[PET-MAD-S 1.6 (machine-learned potential)] cubic TaNbWMo (F-43m), (110) slab, 4.5 Å film: surface energy σ = 2.85 J/m^2
[hybrid DFT (HSE06)] MoRu3Al2 (P4/mmm), (110) surface, 8.4 Å film (remark: doubtful: it includes the strain energy of another functional's geometry): surface energy σ = 2.63 J/m^2
[BLYP] LaHS2 (P21/m), (100) surface, 15.6 Å film (remark: doubtful: it includes the strain energy of another functional's geometry): surface energy σ = 0.29 J/m^2
[DFT (r2SCAN)] monoclinic MgCu2SiSe3Te (Cm), (010) slab, 12.2 Å film: surface energy σ = 0.55 J/m^2
[DFT (r2SCAN)] tetragonal Ti2Ni2AlBi (I-42d), (110) slab, 10.3 Å film: surface energy σ = 1.82 J/m^2
[PET-OMat-S (machine-learned potential)] orthorhombic Ti5Co6Ni (Immm), (001) slab, 11.8 Å film: surface energy σ = 2.08 J/m^2
[hybrid DFT (HSE06)] orthorhombic Mn2Pt5Zn (Pbam), (100) slab, 5.4 Å film (remark: doubtful: it includes the strain energy of another functional's geometry): surface energy σ = 2.01 J/m^2
[hybrid DFT (HSE06)] tetragonal BaPt2Al2 (P4/nmm), (100) slab, 11.1 Å film (remark: doubtful: it includes the strain energy of another functional's geometry): surface energy σ = 0.83 J/m^2
[HSE12s] IrB2 (Pmmn), (100) surface, 7.8 Å film (remark: doubtful: it includes the strain energy of another functional's geometry): surface energy σ = 2.03 J/m^2
[SevenNet-l3i5 (machine-learned potential)] Pd3Sn (I4/mmm), (100) surface, 4.1 Å film: surface energy σ = 1.17 J/m^2
[r²SCAN+SOC] tetragonal HfCuSiAs (P4/nmm), (100) slab, 7.2 Å film: surface energy σ = 1.76 J/m^2
[HSE03] hexagonal ScSH (P-6m2), (11-20) slab, 6.9 Å film (remark: doubtful: it includes the strain energy of another functional's geometry): surface energy σ = 1.12 J/m^2
[DFT-PBEsol] trigonal TaMo5 (P-3m1), (11-20) slab, 8.9 Å film: surface energy σ = 3.11 J/m^2
[PET-OMat-S (machine-learned potential)] VB3 (C2/m), (001) surface, 5.5 Å film: surface energy σ = 2.82 J/m^2
[PET-OMat-S (machine-learned potential)] tetragonal MgCe2Ni2 (P4/mbm), (100) slab, 11.2 Å film: surface energy σ = 1.02 J/m^2
[hybrid DFT (HSE06)] monoclinic Hf2CoSi2 (C2/m), (010) slab, 3.8 Å film (remark: doubtful: it includes the strain energy of another functional's geometry): surface energy σ = 2.57 J/m^2
[r²SCAN+rVV10+SOC] LiAuC2 (P-6m2), (11-20) surface, 16.9 Å film (remark: doubtful: it includes the strain energy of another functional's geometry): surface energy σ = 0.44 J/m^2
[DFT (r2SCAN)] tetragonal RaMnSbF (P4/nmm), (100) slab, 6.7 Å film (remark: not the ground state; doubtful: it includes the strain energy of another functional's geometry): surface energy σ = 0.73 J/m^2
[PET-OMat-S (machine-learned potential)] ZrGe (Pnma), (110) surface, 5.1 Å film: surface energy σ = 1.34 J/m^2
[DFT (r2SCAN)] monoclinic Ti2TaW2Mo4 (C2/m), (001) slab, 6.7 Å film: surface energy σ = 2.76 J/m^2
[DFT-PBEsol] BaAu (Pnma), (100) surface, 8.3 Å film: surface energy σ = 0.62 J/m^2
[rSCAN] tetragonal Al2BP2As (I-4m2), (100) slab, 9.1 Å film (remark: doubtful: it includes the strain energy of another functional's geometry): surface energy σ = 0.85 J/m^2
[DFT (r2SCAN)] monoclinic Rb2HOBr (P21/m), (010) slab, 6.6 Å film: surface energy σ = 0.26 J/m^2
[MEAM (force field)] tetragonal TiNi4Al5 (P4/mmm), (110) slab, 6.0 Å film: surface energy σ = 1.57 J/m^2
[rev-vdW-DF2] TaWN (P4/nmm), (100) surface, 7.7 Å film (remark: doubtful: it includes the strain energy of another functional's geometry): surface energy σ = 3.78 J/m^2
[DFT (LDA)] monoclinic Pb3S2Se (P21/m), (010) slab, 8.4 Å film (remark: doubtful: it includes the strain energy of another functional's geometry): surface energy σ = 0.43 J/m^2
[BEEF-vdW] tetragonal Ir2CuZn (P4mm), (110) slab, 5.7 Å film (remark: doubtful: it includes the strain energy of another functional's geometry): surface energy σ = 2.12 J/m^2
[DFT-PBEsol] orthorhombic magnesium cyanamide (Pnma), (010) slab, 6.5 Å film: surface energy σ = 0.70 J/m^2
[DFT-PBEsol] hexagonal Ir3Ni (P-6m2), (11-20) slab, 5.4 Å film: surface energy σ = 3.25 J/m^2
[DFT (LDA)] rhombohedral MnPt2Al4 (R-3m), (10-11) slab, 10.8 Å film (remark: doubtful: it includes the strain energy of another functional's geometry): surface energy σ = 2.02 J/m^2
[hybrid DFT (HSE06)] triclinic SrPS4 (P-1), (001) slab, 14.9 Å film: surface energy σ = 0.21 J/m^2
[r²SCAN+SOC] Ga4AlP3Sb2 (Cm), (010) surface, 4.0 Å film (remark: doubtful: it includes the strain energy of another functional's geometry): surface energy σ = 0.56 J/m^2